First-principles data

crystal; symmetry; case; functional; result
cubic cadmium fluoride; -; +1.5% biaxial strain in the (001) plane; PBEsol; "total energy per atom referenced to zero strain 2.987 meV per atom; mean in-plane normal stress in the tension-positive convention 2.916 GPa"
B3 aluminum phosphide; -; -1.2% biaxial strain in the (001) plane; PET-MAD-S 1.6 (machine-learned potential); "total energy per atom referenced to zero strain 2.365 meV per atom; mean in-plane normal stress in the tension-positive convention -1.571 GPa"
BaAlGeH; No. 156; -1.6% uniaxial strain along [0001]; PBE; "total energy per atom referenced to zero strain 1.041 meV per atom; stress along the uniaxial loading direction (positive for tension) -0.911 GPa"
LaZn; No. 221; -1% biaxial strain in the (110) plane; PET-OMat-S (machine-learned potential); "total energy per atom referenced to zero strain 1.426 meV per atom; mean in-plane normal stress in the tension-positive convention -0.894 GPa"
gamma-magnesium orthosilicate; -; +1.6% biaxial strain in the (001) plane, other dimensions held; PET-MAD-S 1.6 (machine-learned potential); "total energy per atom referenced to zero strain 6.116 meV per atom; mean in-plane normal stress in the tension-positive convention 6.297 GPa"
CaAlSiH; No. 156; -3% biaxial strain in the (0001) plane, other dimensions held; PET-OMAD-S (machine-learned potential); "total energy per atom referenced to zero strain 19.60 meV per atom; mean in-plane normal stress in the tension-positive convention -6.673 GPa"
cubic diamond (carbon); -; +2% biaxial strain in the (001) plane; Tersoff (force field); "total energy per atom referenced to zero strain 16.06 meV per atom; mean in-plane normal stress in the tension-positive convention 21.87 GPa"
BaCu2Se2; No. 139; -0.5% biaxial strain in the (001) plane; MACE-MPA-0 (machine-learned potential); "total energy per atom referenced to zero strain 0.269 meV per atom; mean in-plane normal stress in the tension-positive convention -0.386 GPa"
B3 zinc oxide; -; +3% biaxial strain in the (111) plane; Tersoff (force field); "total energy per atom referenced to zero strain 14.58 meV per atom; mean in-plane normal stress in the tension-positive convention 6.507 GPa"
antifluorite Na2S; Fm-3m; +2% biaxial strain in the (001) plane, other dimensions held; PBEsol; "total energy per atom referenced to zero strain 3.435 meV per atom; mean in-plane normal stress in the tension-positive convention 1.337 GPa"
antifluorite rubidium sulfide; -; +0.8% biaxial strain in the (001) plane; SevenNet-0 (machine-learned potential); "total energy per atom referenced to zero strain 0.485 meV per atom; mean in-plane normal stress in the tension-positive convention 0.241 GPa"
zincblende cadmium sulfide; -; +1% biaxial strain in the (111) plane; Stillinger-Weber (force field); "total energy per atom referenced to zero strain 2.111 meV per atom; mean in-plane normal stress in the tension-positive convention 1.342 GPa"
ScInGaN3; No. 156; +0.75% biaxial strain in the (0001) plane; BLYP; "total energy per atom referenced to zero strain 1.645 meV per atom; mean in-plane normal stress in the tension-positive convention 2.854 GPa"
CaZn2Sb2; No. 164; -2% biaxial strain in the (0001) plane; SevenNet-l3i5 (machine-learned potential); "total energy per atom referenced to zero strain 4.713 meV per atom; mean in-plane normal stress in the tension-positive convention -1.440 GPa"
boron nitride; No. 216; +3% biaxial strain in the (001) plane, other dimensions held; PBEsol; "total energy per atom referenced to zero strain 30.21 meV per atom; mean in-plane normal stress in the tension-positive convention 25.89 GPa"
ZrPtGe; No. 216; -1% biaxial strain in the (111) plane; PBE; "total energy per atom referenced to zero strain 3.519 meV per atom; mean in-plane normal stress in the tension-positive convention -2.708 GPa"
zincblende zinc sulfide; -; -1% biaxial strain in the (001) plane; PBEsol+D3; "total energy per atom referenced to zero strain 1.241 meV per atom; mean in-plane normal stress in the tension-positive convention -0.963 GPa"
sodium nitrite; No. 44; +0.5% biaxial strain in the (010) plane; r2SCAN; "total energy per atom referenced to zero strain -0.043 meV per atom; mean in-plane normal stress in the tension-positive convention 0.265 GPa"
zincblende zinc telluride; -; +3% uniaxial strain along [111]; PET-OMAD-S+D3(BJ) (machine-learned potential); "total energy per atom referenced to zero strain 6.157 meV per atom; stress along the uniaxial loading direction (positive for tension) 2.441 GPa"
rocksalt calcium selenide; No. 225; +1% biaxial strain in the (001) plane; PBE+D3; "total energy per atom referenced to zero strain 1.969 meV per atom; mean in-plane normal stress in the tension-positive convention 1.211 GPa"
rhombohedral Sb; R-3m; +2% biaxial strain in the (0001) plane; SevenNet-0 (machine-learned potential); "total energy per atom referenced to zero strain 4.420 meV per atom; mean in-plane normal stress in the tension-positive convention 1.054 GPa"
BaHgO2; No. 166; -1.5% biaxial strain in the (0001) plane, other dimensions held; LDA; "total energy per atom referenced to zero strain 3.753 meV per atom; mean in-plane normal stress in the tension-positive convention -1.905 GPa"
δ-Al3Ni2; No. 164; +3% uniaxial strain along [0001], other dimensions held; SevenNet-0 (machine-learned potential); "total energy per atom referenced to zero strain 8.534 meV per atom; stress along the uniaxial loading direction (positive for tension) 6.239 GPa"
TiSiC2; No. 115; +2% biaxial strain in the (110) plane; rSCAN; "total energy per atom referenced to zero strain 5.652 meV per atom; mean in-plane normal stress in the tension-positive convention 3.911 GPa"